Simulation summary

BaCu2TiS4 [I222] | N12 (remark: without LO-TO splitting) | top optical phonon 415 cm⁻¹
ordered Hf₀.₂Ti₀.₈C [R3̄m] | PET-OMat-S (machine-learned potential) (remark: without LO-TO splitting) | top optical phonon 698 cm⁻¹
Co₅Pt₂PdNi₂ [P4/mmm] | EAM (force field) (remark: without LO-TO splitting) | top optical phonon 291 cm⁻¹
ScPt5Sb [P4/mmm] | MACE-MPA-0 (machine-learned potential) (remark: without LO-TO splitting) | top optical phonon 233 cm⁻¹
WCo₄Al [F4̄3m] | HSE03 (remark: doubtful: the cell isn't fully relaxed; without LO-TO splitting) | top optical phonon 432 cm⁻¹
InGaAl8As4P6 [Pm] | PET-MAD-S 1.6 (machine-learned potential) (remark: without LO-TO splitting) | top optical phonon 457 cm⁻¹
Ga4Al3As7 [C2], C2 order with 62% unlike pairs | DFT (PBEsol) (remark: without LO-TO splitting) | top optical phonon 355 cm⁻¹
AuAgGa2 [Cmcm] | PET-OMat-S (machine-learned potential) (remark: without LO-TO splitting) | top optical phonon 166 cm⁻¹
AlSe, nanosheet, biaxial strain ε∥ = +1% | DFT (PBEsol) (remark: without LO-TO splitting) | top optical phonon 453 cm⁻¹
Nb₅Bi [Cmmm] | PET-OMat-S (machine-learned potential) (remark: without LO-TO splitting) | top optical phonon 215 cm⁻¹
C₂₂H₁₈Cl₂N₂Pd [P1̄], P = 4 GPa | r2SCAN+D3(BJ) (remark: without LO-TO splitting) | top optical phonon 3243 cm⁻¹
Sn2TiGe3Se12 [P1] | MACE-MPA-0 (machine-learned potential) (remark: without LO-TO splitting) | top optical phonon 283 cm⁻¹